First-principles data

beta-Si<sub>3</sub>N<sub>4</sub> (P6<sub>3</sub>/m, #176), platinum-for-silicon substitution, charge -1, spin 1/2, about C1 symmetry, nucleus: N with 2 Si at 1.66 to 1.67 Å and 1 Pt at 1.97 Å, 1.97 Å from the atom with the most spin by HSE06 → l = 1 component of the spin population in the atom's PAW sphere 0.031 electrons
monoclinic HfO<sub>2</sub> (P2<sub>1</sub>/c, #14), carbon interstitial defect, charge +1, spin 1/2, about C1 symmetry, nucleus: O with 1 C at 1.41 Å and 3 Hf at 2.16 to 2.32 Å, 1.41 Å from the atom with the most spin by HSE06 → l = 1 component of the spin population in the atom's PAW sphere 0.054 electrons
α-quartz SiO<sub>2</sub> (P3<sub>2</sub>21, #154), carbon-for-oxygen substitution, charge 0, spin 1, about C1 symmetry, nucleus: O with 2 Si at 1.61 Å, 3.3 Å from the atom with the most spin by HSE06 → l = 1 component of the spin population in the atom's PAW sphere 0.005 electrons
corundum (Al<sub>2</sub>O<sub>3</sub>), gallium-for-aluminum substitution, charge -1, spin 1/2, about C3 symmetry, nucleus: O with 3 Al at 1.80 to 1.91 Å and 1 Ga at 2.00 Å, 2.0 Å from the atom with the most spin, mean of 3 alike by HSE06 (remark: this charge is never the stable one) → l = 1 component of the spin population in the atom's PAW sphere 0.074 electrons